Crystal  Space group  Method  Real part of the dielectric constant at a wavelength of 633 nm  Imaginary part of the dielectric constant at a wavelength of 633 nm
Ni₄InSb  Cmcm  r2SCAN  -7.9  19
ScRhPdAl  F4̄3m  r2SCAN  -3.9  9.1